DFT (r2SCAN) predicts that Y6Ag2Zn (space group Immm) has a real part of the relative permittivity at 633 nm of -4.3 and an imaginary dielectric function ε2(633 nm) of 16. DFT (r2SCAN) predicts that Ta3Sb (space group No. 223) (remark: metallic, and in good metals electrons carry most of the heat) has a bulk-to-shear modulus ratio of 2.18, a compressional wave velocity of 4.62 km/s, a transverse sound velocity of 2.47 km/s, a Debye-averaged speed of sound of 2.75 km/s, a Debye temperature of 311 K and a minimum phonon thermal conductivity of 0.77 W/mK. DFT (r2SCAN) predicts that Hf6FeRh5 (space group Cmmm) has a hafnium 5d density of states at the Fermi energy per eV per hafnium atom of 0.60, an iron 3d density of states at the Fermi energy per eV per iron atom of 0.33 and a rhodium 4d density of states at the Fermi energy per eV per rhodium atom of 0.60. DFT (r2SCAN) gives Y5Ru2Au (space group No. 140) a reflectivity (450 nm) of 56 %, a reflectivity (550 nm) of 60 %, a reflectivity (633 nm) of 58 % and a reflectivity (650 nm) of 58 %. r2SCAN+rVV10 gives InSnF3 (space group No. 8) a calculated minimum direct band gap of 2.94 eV and a calculated SOC-corrected band gap of 1.97 eV. DFT (r2SCAN) predicts that BaSrPd2In4 (space group Amm2) has a hyperbolic spectral bandwidth Δ(ħω) of 0.00 eV and an absorptive part ε2 of the interband dielectric function averaged from 800 to 2500 nm of 31. r2SCAN+rVV10 predicts that Sn4SeS3 (space group Pm) has a dE_g/dP of -94.9 meV/GPa, a calculated bandgap volume deformation potential αV of 2.87 eV, a calculated derivative of the smallest direct gap with respect to ln V of 4.45 eV and a B of 30.2 GPa. r2SCAN+U gives Ba2PbPuO6 (space group No. 225) a mean net atomic charge of Ba from Bader analysis of 1.60 e, a mean net atomic charge of Pb from Bader analysis of 2.13 e, a mean net atomic charge of Pu from Bader analysis of 2.41 e and a mean net atomic charge of O from Bader analysis of -1.29 e. DFT (r2SCAN) gives Sc3Hf3TiN8 (space group R-3m) a plasma frequency ωp of 3.80 eV, an rms band velocity at the Fermi level of 7.49 ×10⁵ m/s, an interconnect figure of merit ρλ of 25.6 ×10⁻¹⁶ Ω m², a lowest free-carrier plasma energy of 3.79 eV, a largest intraband plasma frequency of 3.81 eV and a product of bulk resistivity and mean free path (ρ0λ) along the optimal axis of 25.3 ×10⁻¹⁶ Ω m². r2SCAN+U gives U2NpO6 (space group P-3m1) a formation energy relative to the convex hull of 11 meV per atom and a density of 10.99 g/cm^3. DFT (r2SCAN) gives CsMgPuF6 (space group No. 74) a site-projected magnetic moment of Pu of 4.41 μB. r2SCAN+rVV10 shifted to the HSE06 gap predicts that TlPuCl6 (space group No. 148) has a calculated optical absorption onset relative to Eg of 0.34 eV, a direct absorption edge (α = 10 μm⁻¹) of 0.79 eV, a direct optical absorption coefficient α at λ = 589 nm of 11 per μm and an ideal solar conversion efficiency of a 0.5 micron thick PV cell without phonon-assisted absorption of 3.1 %. r2SCAN+U gives inverse weberite MnFeF5·2H2O a mean net atomic charge of Mn from Bader analysis of 1.69 e, a mean net atomic charge of Fe from Bader analysis of 2.14 e, a mean net atomic charge of O from Bader analysis of -1.26 e, a mean net atomic charge of H from Bader analysis of 0.64 e and a mean net atomic charge of F from Bader analysis of -0.78 e. r2SCAN+rVV10 predicts that K2Pb2US6 (space group No. 12) has a ΔE(VB1–VB2) of 0.45 eV. DFT (r2SCAN) gives Zr2PdSi2 (space group No. 12) a real part of the relative permittivity at 633 nm of 3.2 and an imaginary dielectric function ε2(633 nm) of 21. r2SCAN+U predicts that TiV2O4 (space group No. 227) has a magnitude of the V quadrupole coupling constant of 0.104 MHz, a V NQR frequency ν_NQR (highest line) of 0.021 MHz, a Vzz(O) of 1.80 ×10²¹ V/m², an O-site field-gradient asymmetry parameter of 0.05, a magnitude of the O quadrupole coupling constant of 1.12 MHz and an O NQR frequency ν_NQR (highest line) of 0.335 MHz. DFT (r2SCAN) predicts that RbFeZrS3 (space group No. 63) has a calculated VBM–CBM gap of 0.00 eV. DFT (r2SCAN) gives TiAl2 (space group Cmmm) an ε″ (interband, 3 eV) of 14 and an ε″ (interband, 5 eV) of 16. DFT (r2SCAN) predicts that LiCeZr2N4 (space group No. 63) has a heat of formation of -1.71 eV per atom. DFT (r2SCAN) gives ZnRh5S8 (space group No. 216) an effective mass of electrons of 1.00 mₑ. r2SCAN+U predicts that Ca2MnWO6 (space group No. 146) has a valence-band hole effective mass within the ab plane of 14 mₑ and a hole mass parallel to the c-axis of 5.2 mₑ. DFT (r2SCAN) gives protactinium diphosphide (space group No. 129) a rigidity modulus of 67.2 GPa, a Young's modulus (Y) of 172 GPa, a lateral contraction ratio ν of 0.28, a density of 8.29 g/cm^3, a B of 129 GPa and an A^U of 0.11. DFT (r2SCAN) predicts that Ca2Co17 (space group No. 166) has a 3d orbital population per Co atom (occupied states) of 7.8 and an EF-referenced center of mass of the occupied Co 3d partial DOS of -2.96 eV. r2SCAN+rVV10 predicts that HfF4·3H2O (space group No. 14) has a 2p orbital population per F atom (occupied states) of 5.6 and a F 2p-band center vs. VBM (occupied states) of -2.26 eV. r2SCAN shifted to the HSE06 gap predicts that CuFeRhS4 (space group No. 91) has a long-wavelength limit of the optical refractive index n∞ of 5.01, an electronic dielectric constant of 25.1, a refractive index n (λ = 589 nm) of 3.76, a static electronic birefringence of 0.102, a Δn(589 nm) of 0.140 and a direct absorption edge (α = 1 μm⁻¹) of 0.54 eV. DFT (r2SCAN) predicts that TaCo3Zn2 (space group No. 65) (remark: metallic, and in good metals electrons carry most of the heat) has a bulk-to-shear modulus ratio of 1.79, a compressional wave velocity of 5.21 km/s, a transverse sound velocity of 2.95 km/s, a Debye-averaged speed of sound of 3.28 km/s, a Debye temperature of 420 K and a minimum phonon thermal conductivity of 1.1 W/mK. DFT (r2SCAN) predicts that Sr2PtCuGa4 (space group Amm2) has a reflectivity (450 nm) of 46 %, a reflectivity (550 nm) of 49 %, a reflectivity (633 nm) of 59 % and a reflectivity (650 nm) of 61 %. DFT (r2SCAN) gives Ca5Pt4Ag (space group No. 123) a mean net atomic charge of Ca from Bader analysis of 1.36 e, a mean net atomic charge of Pt from Bader analysis of -1.46 e and a mean net atomic charge of Ag from Bader analysis of -0.99 e. DFT (r2SCAN) predicts that hexagonal-diamond germanium (space group No. 194) has a rigidity modulus of 55.2 GPa, a Young's modulus (Y) of 132 GPa, a lateral contraction ratio ν of 0.19, a density of 5.28 g/cm^3, a B of 71.0 GPa and an A^U of 0.21. In experiments on Ge (Fd-3m), the shear modulus is 56.4 GPa (treated as isotropic solid), the Young's modulus is 131.6 GPa (isotropic aggregate from single-crystal elastic data), the Poisson's ratio is 0.278 (close to -s12/s11, cube-axis value), the density is 5.36 g/cm³ (298 K) and the bulk modulus is 77 GPa (experimental reference value). DFT (r2SCAN) gives BaSn4 (space group No. 139) an ε″ (interband, 0.5 eV) of 41, an ε″ (interband, 0.75 eV) of 26, an ε″ (interband, 1 eV) of 19, an ε″ (interband, 1.25 eV) of 18, an ε″ (interband, 1.5 eV) of 17 and an ε″ (interband, 2 eV) of 20. r2SCAN+rVV10 shifted to the HSE06 gap gives C7H10ClN (space group No. 29) an index of refraction along a at a wavelength of 589 nm of 1.85, a n (E ∥ b, λ = 589 nm) of 1.79 and a refractive index along the c axis at 589 nm of 1.68. DFT (r2SCAN) predicts that La3Ir2PdSn3 (space group No. 189) has a resistivity–mean free path product along the worst axis of 40.5 ×10⁻¹⁶ Ω m².